Relaxed structures from a DFT study of Zr(NMe2)4 adsorbed on bare GaN(10-10)

They can include metastable forms and reference structures, such as a clean host or a free molecule. Learned potentials proposed many of the starting structures, and made any amorphous part.

A slab (C8Ga88H24N92Zr), relaxed in r2SCAN+rVV10 with the first 88 atoms held:
213
Lattice="14.069 0 0 -4.8031 12.853 0 0 0 33" pbc="T T F"
N 3.445 1.013 5
N 9.403 2.182 5
N 1.293 3.35 5
N 7.251 4.519 5
N -0.86 5.687 5
N 5.099 6.856 5
N 11.057 8.024 5
N 2.946 9.193 5
N 8.905 10.361 5
N 0.794 11.529 5
N 6.753 12.698 5
Ga 12.874 1.059 5.248
Ga 4.763 2.227 5.248
Ga 10.721 3.396 5.248
Ga 2.611 4.564 5.248
Ga 8.569 5.732 5.248
Ga 0.458 6.901 5.248
Ga 6.417 8.069 5.248
Ga -1.694 9.238 5.248
Ga 4.264 10.406 5.248
Ga -3.846 11.575 5.248
Ga 2.112 12.743 5.248
Ga 10.024 0.594 5.796
Ga 1.913 1.762 5.796
Ga 7.872 2.93 5.796
Ga -0.239 4.099 5.796
Ga 5.719 5.267 5.796
Ga -2.392 6.436 5.796
Ga 3.567 7.604 5.796
Ga 9.525 8.773 5.796
Ga 1.415 9.941 5.796
Ga 7.373 11.11 5.796
Ga -0.738 12.278 5.796
N 0.483 0.445 5.881
N 6.441 1.613 5.881
N 12.4 2.782 5.881
N 4.289 3.95 5.881
N 10.247 5.119 5.881
N 2.137 6.287 5.881
N 8.095 7.455 5.881
N -0.016 8.624 5.881
N 5.943 9.793 5.881
N -2.168 10.961 5.881
N 3.791 12.129 5.881
N 10.475 1.009 7.729
N 2.364 2.178 7.729
N 8.323 3.346 7.729
N 0.212 4.514 7.729
N 6.17 5.683 7.729
N -1.94 6.851 7.729
N 4.018 8.02 7.729
N 9.976 9.188 7.729
N 1.866 10.357 7.729
N 7.824 11.525 7.729
N -0.287 12.694 7.729
Ga 5.942 1.153 7.779
Ga 11.9 2.322 7.779
Ga 3.789 3.49 7.779
Ga 9.748 4.659 7.779
Ga 1.637 5.827 7.779
Ga 7.595 6.995 7.779
Ga -0.515 8.164 7.779
Ga 5.443 9.332 7.779
Ga -2.667 10.501 7.779
Ga 3.291 11.669 7.779
Ga 9.249 12.838 7.779
N 7.502 0.431 8.649
Ga 2.98 0.585 8.622
N 13.46 1.599 8.649
Ga 8.939 1.754 8.622
N 5.35 2.768 8.649
Ga 0.828 2.922 8.622
N 11.308 3.936 8.649
Ga 6.787 4.091 8.622
N 3.197 5.104 8.649
Ga -1.324 5.259 8.622
N 9.156 6.273 8.649
Ga 4.634 6.428 8.622
N 1.045 7.441 8.649
Ga 10.592 7.596 8.622
N 7.003 8.61 8.649
Ga 2.482 8.765 8.622
N -1.107 9.778 8.649
Ga 8.44 9.933 8.622
N 4.851 10.947 8.649
Ga 0.33 11.101 8.622
N -3.26 12.115 8.649
Ga 6.288 12.27 8.622
N 3.443 1.01 10.482
Ga 12.988 1.177 10.51
N 9.41 2.19 10.482
Ga 4.879 2.332 10.508
N 1.284 3.353 10.482
Ga 10.836 3.529 10.528
N 7.248 4.518 10.468
Ga 2.722 4.673 10.508
N -0.875 5.692 10.485
Ga 8.689 5.827 10.476
N 5.102 6.858 10.471
Ga 0.578 7.002 10.512
N 11.058 8.03 10.478
Ga 6.524 8.185 10.479
N 2.96 9.177 10.488
Ga -1.573 9.342 10.505
N 8.915 10.355 10.487
Ga 4.386 10.508 10.51
N 0.799 11.526 10.483
Ga -3.732 11.689 10.505
N 6.759 12.693 10.483
Ga 2.235 12.85 10.51
Ga 10.001 0.569 11.341
Ga 7.846 2.91 11.34
Ga 5.659 5.229 11.331
N 8.102 7.455 11.326
Ga 1.395 9.903 11.345
Ga -0.768 12.247 11.344
N 0.456 0.431 11.403
N 6.425 1.593 11.402
Ga 1.885 1.744 11.352
N 12.371 2.773 11.408
N 4.25 3.914 11.393
Ga -0.267 4.09 11.362
N 2.114 6.26 11.41
Ga 11.64 6.436 11.385
Ga 3.554 7.555 11.39
N -0.036 8.599 11.399
Ga 9.54 8.769 11.41
N 5.936 9.764 11.409
N -2.196 10.939 11.393
Ga 7.369 11.078 11.366
N 3.776 12.105 11.403
N 10.192 5.129 11.45
Ga 7.598 6.985 13.086
N 10.49 1.03 13.244
N 6.199 5.672 13.152
N -1.954 6.857 13.242
N 1.896 10.367 13.245
N 7.836 11.534 13.246
N -0.27 12.709 13.243
Ga 14.061 0.018 13.327
Ga 5.962 1.17 13.33
N 2.382 2.203 13.253
Ga 11.903 2.368 13.331
N 8.349 3.381 13.252
Ga 3.807 3.549 13.344
N 0.241 4.541 13.265
N 4.059 8.012 13.266
Ga -0.497 8.162 13.322
N 9.991 9.174 13.289
Ga 5.462 9.339 13.297
Ga -2.659 10.514 13.31
Ga 3.324 11.681 13.332
Ga 9.737 4.743 13.377
Ga 1.716 5.843 13.361
Ga 6.645 3.968 13.817
Ga 2.851 0.472 13.865
Ga 8.813 1.648 13.867
Ga 0.699 2.812 13.881
Ga -1.438 5.162 13.904
Ga 2.376 8.635 13.869
Ga 0.213 10.98 13.852
Ga 6.166 12.161 13.859
N 7.505 0.424 14.127
N 13.435 1.607 14.137
N 5.339 2.757 14.127
N 11.272 3.959 14.13
Ga 4.657 6.36 14.137
N 1.044 7.436 14.135
N 7.025 8.54 14.099
N -1.109 9.776 14.09
Ga 8.409 9.917 14.092
N 4.863 10.924 14.139
N -3.274 12.111 14.123
N 3.25 5.134 14.164
Ga 10.605 7.579 14.226
N 9.001 6.365 14.302
Zr 7.854 7.533 15.824
N 5.622 6.736 15.885
H 4.747 8.664 16.022
H 10.651 5.418 16.087
H -1.709 5.887 16.09
N 10.983 7.521 16.115
N 8.362 9.811 16.062
H 6.256 10.162 16.059
H 6.317 4.764 16.301
H -2.015 9.361 16.298
H -3.64 10.103 16.289
H 7.247 11.582 16.418
C 11.34 6.165 16.474
H 4.594 4.998 16.587
C 4.795 7.733 16.593
H -1.056 7.94 16.57
C 7.162 10.492 16.566
C 5.574 5.485 16.668
H 3.77 7.361 16.731
C -2.057 8.368 16.73
C 9.511 10.309 16.821
H 9.444 11.396 16.934
H 8.817 5.579 17.121
H 11.432 6.052 17.561
H 5.202 7.953 17.586
H 7.054 10.341 17.645
H 5.799 5.679 17.72
H -2.224 8.437 17.813
H 9.559 9.845 17.813
N 7.86 7.311 17.868
C 8.529 6.044 18.079
H 7.884 5.316 18.593
H 9.455 6.155 18.657
H 6.906 8.828 18.955
C 7.44 7.892 19.116
H 6.772 7.218 19.673
H 8.3 8.102 19.769

A slab (C8Ga88H24N92Zr), relaxed in r2SCAN+rVV10 with the first 88 atoms held:
213
Lattice="14.069 0 0 -4.8031 12.853 0 0 0 33" pbc="T T F"
N 3.445 1.013 5
N 9.403 2.182 5
N 1.293 3.35 5
N 7.251 4.519 5
N -0.86 5.687 5
N 5.099 6.856 5
N 11.057 8.024 5
N 2.946 9.193 5
N 8.905 10.361 5
N 0.794 11.529 5
N 6.753 12.698 5
Ga 12.874 1.059 5.248
Ga 4.763 2.227 5.248
Ga 10.721 3.396 5.248
Ga 2.611 4.564 5.248
Ga 8.569 5.732 5.248
Ga 0.458 6.901 5.248
Ga 6.417 8.069 5.248
Ga -1.694 9.238 5.248
Ga 4.264 10.406 5.248
Ga -3.846 11.575 5.248
Ga 2.112 12.743 5.248
Ga 10.024 0.594 5.796
Ga 1.913 1.762 5.796
Ga 7.872 2.93 5.796
Ga -0.239 4.099 5.796
Ga 5.719 5.267 5.796
Ga -2.392 6.436 5.796
Ga 3.567 7.604 5.796
Ga 9.525 8.773 5.796
Ga 1.415 9.941 5.796
Ga 7.373 11.11 5.796
Ga -0.738 12.278 5.796
N 0.483 0.445 5.881
N 6.441 1.613 5.881
N 12.4 2.782 5.881
N 4.289 3.95 5.881
N 10.247 5.119 5.881
N 2.137 6.287 5.881
N 8.095 7.455 5.881
N -0.016 8.624 5.881
N 5.943 9.793 5.881
N -2.168 10.961 5.881
N 3.791 12.129 5.881
N 10.475 1.009 7.729
N 2.364 2.178 7.729
N 8.323 3.346 7.729
N 0.212 4.514 7.729
N 6.17 5.683 7.729
N -1.94 6.851 7.729
N 4.018 8.02 7.729
N 9.976 9.188 7.729
N 1.866 10.357 7.729
N 7.824 11.525 7.729
N -0.287 12.694 7.729
Ga 5.942 1.153 7.779
Ga 11.9 2.322 7.779
Ga 3.789 3.49 7.779
Ga 9.748 4.659 7.779
Ga 1.637 5.827 7.779
Ga 7.595 6.995 7.779
Ga -0.515 8.164 7.779
Ga 5.443 9.332 7.779
Ga -2.667 10.501 7.779
Ga 3.291 11.669 7.779
Ga 9.249 12.838 7.779
N 7.502 0.431 8.649
Ga 2.98 0.585 8.622
N 13.46 1.599 8.649
Ga 8.939 1.754 8.622
N 5.35 2.768 8.649
Ga 0.828 2.922 8.622
N 11.308 3.936 8.649
Ga 6.787 4.091 8.622
N 3.197 5.104 8.649
Ga -1.324 5.259 8.622
N 9.156 6.273 8.649
Ga 4.634 6.428 8.622
N 1.045 7.441 8.649
Ga 10.592 7.596 8.622
N 7.003 8.61 8.649
Ga 2.482 8.765 8.622
N -1.107 9.778 8.649
Ga 8.44 9.933 8.622
N 4.851 10.947 8.649
Ga 0.33 11.101 8.622
N -3.26 12.115 8.649
Ga 6.288 12.27 8.622
Ga 7.035 0.003 10.509
N 3.436 1.022 10.486
Ga 12.995 1.169 10.509
N 9.403 2.184 10.479
Ga 4.875 2.338 10.505
N 1.294 3.348 10.475
Ga 10.846 3.505 10.509
N 7.243 4.524 10.482
Ga 2.719 4.668 10.492
N -0.851 5.678 10.482
Ga 8.687 5.841 10.505
N 5.103 6.862 10.471
Ga 0.579 7.004 10.508
N 11.063 8.025 10.481
Ga 6.537 8.183 10.505
N 2.952 9.185 10.486
Ga -1.57 9.347 10.51
N 8.908 10.362 10.48
Ga 4.382 10.517 10.509
N 0.795 11.532 10.481
Ga -3.725 11.689 10.512
N 6.753 12.698 10.479
Ga 9.999 0.571 11.35
Ga 7.843 2.909 11.339
Ga 11.658 6.407 11.343
Ga 9.502 8.748 11.346
Ga 1.391 9.916 11.343
Ga -0.768 12.259 11.346
N 0.458 0.421 11.401
N 6.414 1.598 11.402
Ga 1.866 1.748 11.383
N 12.375 2.757 11.396
N 4.257 3.947 11.396
Ga -0.256 4.054 11.377
N 10.226 5.101 11.397
Ga 5.686 5.265 11.363
N 2.13 6.259 11.408
N 8.075 7.437 11.396
Ga 3.562 7.571 11.372
N -0.031 8.598 11.408
N 5.92 9.773 11.403
N -2.186 10.938 11.405
Ga 7.349 11.088 11.351
N 3.766 12.111 11.406
N 10.497 1.028 13.245
N 8.345 3.364 13.239
N 0.235 4.518 13.232
N 6.167 5.707 13.229
N -1.919 6.869 13.248
N 9.996 9.203 13.248
N 1.886 10.378 13.246
N 7.848 11.544 13.247
N -0.264 12.715 13.25
Ga 0.004 0.042 13.34
Ga 5.964 1.186 13.329
N 2.372 2.202 13.253
Ga 11.958 2.337 13.332
Ga 3.802 3.5 13.264
Ga 9.78 4.677 13.326
Ga 1.643 5.837 13.282
Ga 7.615 7.012 13.312
N 4.041 8.01 13.25
Ga -0.487 8.18 13.336
Ga 5.459 9.352 13.325
Ga -2.644 10.524 13.337
Ga 3.316 11.7 13.338
Ga 6.673 3.999 13.843
Ga 2.374 8.654 13.848
Ga 2.848 0.479 13.858
Ga 8.822 1.643 13.87
Ga -1.438 5.132 13.853
Ga 10.466 7.475 13.869
Ga 8.313 9.819 13.867
Ga 0.204 10.99 13.872
Ga 6.17 12.158 13.875
N 7.493 0.438 14.142
N -0.602 1.608 14.143
N 5.34 2.798 14.104
N 11.304 3.927 14.125
N 9.144 6.264 14.129
Ga 4.614 6.394 14.138
N 1.062 7.426 14.134
N 6.996 8.601 14.132
N -1.107 9.769 14.139
N 4.847 10.943 14.138
N -3.265 12.112 14.131
Ga 0.767 2.873 14.164
N 3.17 5.079 14.21
N 1.213 3.437 16.032
H -0.024 5.167 16.032
H 4.252 1.708 16.079
N 4.832 6.476 16.088
H 6.946 6.778 16.115
H -0.908 3.622 16.248
H 6.417 5.077 16.244
H 3.534 8.141 16.283
H 5.261 8.553 16.304
Zr 3.131 4.8 16.364
H 1.29 7.335 16.442
H 2.079 1.546 16.48
C 0.013 4.17 16.49
C 6.185 6.109 16.532
C 4.52 7.81 16.623
H 0.334 1.626 16.724
C 1.268 2.19 16.826
H 5.737 1.926 16.97
C 4.647 2.03 17.042
N 4.259 3.395 17.32
C 1.33 7.099 17.509
H 0.044 4.327 17.572
H 6.253 6.154 17.625
H 4.484 7.785 17.719
H 4.285 1.354 17.83
N 2.129 5.916 17.761
H 0.293 6.949 17.847
H 1.444 2.41 17.886
H 1.721 7.973 18.052
H 5.953 3.772 18.522
C 4.858 3.854 18.561
H 4.623 4.906 18.756
C 2.034 5.526 19.155
H 2.501 4.557 19.337
H 4.511 3.269 19.425
H 0.982 5.444 19.463
H 2.506 6.264 19.821

A slab (C8Ga88H24N92Zr), relaxed in r2SCAN+rVV10 with the first 88 atoms held:
213
Lattice="14.069 0 0 -4.8031 12.853 0 0 0 33" pbc="T T F"
N 3.445 1.013 5
N 9.403 2.182 5
N 1.293 3.35 5
N 7.251 4.519 5
N -0.86 5.687 5
N 5.099 6.856 5
N 11.057 8.024 5
N 2.946 9.193 5
N 8.905 10.361 5
N 0.794 11.529 5
N 6.753 12.698 5
Ga 12.874 1.059 5.248
Ga 4.763 2.227 5.248
Ga 10.721 3.396 5.248
Ga 2.611 4.564 5.248
Ga 8.569 5.732 5.248
Ga 0.458 6.901 5.248
Ga 6.417 8.069 5.248
Ga -1.694 9.238 5.248
Ga 4.264 10.406 5.248
Ga -3.846 11.575 5.248
Ga 2.112 12.743 5.248
Ga 10.024 0.594 5.796
Ga 1.913 1.762 5.796
Ga 7.872 2.93 5.796
Ga -0.239 4.099 5.796
Ga 5.719 5.267 5.796
Ga -2.392 6.436 5.796
Ga 3.567 7.604 5.796
Ga 9.525 8.773 5.796
Ga 1.415 9.941 5.796
Ga 7.373 11.11 5.796
Ga -0.738 12.278 5.796
N 0.483 0.445 5.881
N 6.441 1.613 5.881
N 12.4 2.782 5.881
N 4.289 3.95 5.881
N 10.247 5.119 5.881
N 2.137 6.287 5.881
N 8.095 7.455 5.881
N -0.016 8.624 5.881
N 5.943 9.793 5.881
N -2.168 10.961 5.881
N 3.791 12.129 5.881
N 10.475 1.009 7.729
N 2.364 2.178 7.729
N 8.323 3.346 7.729
N 0.212 4.514 7.729
N 6.17 5.683 7.729
N -1.94 6.851 7.729
N 4.018 8.02 7.729
N 9.976 9.188 7.729
N 1.866 10.357 7.729
N 7.824 11.525 7.729
N -0.287 12.694 7.729
Ga 5.942 1.153 7.779
Ga 11.9 2.322 7.779
Ga 3.789 3.49 7.779
Ga 9.748 4.659 7.779
Ga 1.637 5.827 7.779
Ga 7.595 6.995 7.779
Ga -0.515 8.164 7.779
Ga 5.443 9.332 7.779
Ga -2.667 10.501 7.779
Ga 3.291 11.669 7.779
Ga 9.249 12.838 7.779
N 7.502 0.431 8.649
Ga 2.98 0.585 8.622
N 13.46 1.599 8.649
Ga 8.939 1.754 8.622
N 5.35 2.768 8.649
Ga 0.828 2.922 8.622
N 11.308 3.936 8.649
Ga 6.787 4.091 8.622
N 3.197 5.104 8.649
Ga -1.324 5.259 8.622
N 9.156 6.273 8.649
Ga 4.634 6.428 8.622
N 1.045 7.441 8.649
Ga 10.592 7.596 8.622
N 7.003 8.61 8.649
Ga 2.482 8.765 8.622
N -1.107 9.778 8.649
Ga 8.44 9.933 8.622
N 4.851 10.947 8.649
Ga 0.33 11.101 8.622
N -3.26 12.115 8.649
Ga 6.288 12.27 8.622
N 3.436 1.015 10.482
Ga 12.989 1.192 10.527
N 9.401 2.181 10.468
Ga 4.874 2.336 10.508
N 1.277 3.354 10.485
Ga 10.841 3.49 10.476
N 7.254 4.521 10.471
Ga 2.731 4.665 10.512
N -0.859 5.693 10.478
Ga 8.676 5.848 10.479
N 5.112 6.84 10.488
Ga 0.58 7.005 10.505
N 11.067 8.017 10.487
Ga 6.538 8.171 10.51
N 2.952 9.188 10.483
Ga -1.58 9.352 10.505
N 8.911 10.355 10.484
Ga 4.388 10.512 10.51
N 0.793 11.526 10.482
Ga -3.731 11.693 10.51
N 6.759 12.706 10.482
Ga 2.229 12.847 10.508
Ga 9.999 0.573 11.34
Ga 7.811 2.891 11.331
N 10.255 5.118 11.325
Ga 3.548 7.566 11.345
Ga 1.385 9.909 11.344
Ga 7.351 11.085 11.341
N 0.455 0.436 11.408
N 6.403 1.577 11.393
Ga 1.885 1.752 11.362
N 12.345 2.791 11.45
N 4.266 3.922 11.409
Ga -0.277 4.098 11.385
Ga 5.706 5.218 11.39
N 2.117 6.261 11.399
Ga -2.376 6.432 11.41
N 8.088 7.426 11.409
N -0.043 8.602 11.393
Ga 9.521 8.741 11.367
N 5.929 9.767 11.404
N -2.195 10.946 11.403
N 3.774 12.108 11.402
Ga -0.765 12.259 11.352
Ga 9.752 4.647 13.084
N 8.353 3.334 13.153
N 0.199 4.519 13.24
N 4.049 8.03 13.245
N 9.989 9.196 13.247
N 1.883 10.371 13.243
N 7.839 11.545 13.244
Ga 14.056 0.03 13.331
N 10.502 1.043 13.253
Ga 5.959 1.211 13.344
N 2.393 2.203 13.265
N 6.212 5.675 13.266
Ga 1.656 5.824 13.321
N -1.926 6.836 13.29
Ga 7.615 7.001 13.297
Ga -0.506 8.177 13.31
Ga 5.477 9.343 13.333
Ga -2.658 10.533 13.328
Ga 3.312 11.686 13.33
N -0.269 12.718 13.252
Ga 11.89 2.405 13.377
Ga 3.868 3.506 13.36
Ga 8.797 1.63 13.816
Ga 2.852 0.474 13.881
Ga 0.714 2.824 13.904
Ga 4.529 6.297 13.869
Ga 2.365 8.643 13.852
Ga 8.319 9.823 13.86
Ga 0.201 10.988 13.865
Ga 6.162 12.163 13.867
N 7.492 0.419 14.127
N 13.425 1.621 14.13
Ga 6.809 4.022 14.137
N 3.196 5.098 14.135
N 9.177 6.201 14.099
N 1.043 7.439 14.088
Ga 10.561 7.577 14.094
N 7.016 8.585 14.14
N -1.121 9.773 14.124
N 4.854 10.939 14.127
N -3.284 12.122 14.137
N 5.402 2.796 14.163
Ga -1.309 5.242 14.227
N 11.156 4.028 14.3
Zr 10.005 5.188 15.821
N 7.772 4.395 15.886
H 6.896 6.322 16.027
H 12.814 3.081 16.087
H 0.456 3.547 16.084
N -0.918 5.183 16.113
N 10.518 7.462 16.064
H 8.413 7.815 16.066
H 8.465 2.421 16.298
H 0.151 7.024 16.298
H -1.483 7.753 16.284
H 9.404 9.229 16.442
C -0.564 3.828 16.47
H 6.743 2.657 16.586
C 6.948 5.391 16.597
H 1.114 5.603 16.559
C 9.319 8.139 16.577
C 7.723 3.142 16.667
H 5.924 5.018 16.741
C 0.113 6.029 16.726
C -2.399 7.953 16.822
H -2.465 9.04 16.946
H 10.957 3.221 17.084
H -0.468 3.713 17.558
H 7.359 5.611 17.589
H 7.95 3.335 17.719
H 9.212 7.972 17.654
H -0.049 6.093 17.811
H -2.345 7.48 17.808
N 10.021 4.952 17.862
C 10.684 3.679 18.052
H 10.041 2.949 18.565
H 11.618 3.777 18.619
H 9.078 6.457 18.974
C 9.614 5.521 19.12
H 8.954 4.84 19.679
H 10.482 5.725 19.764
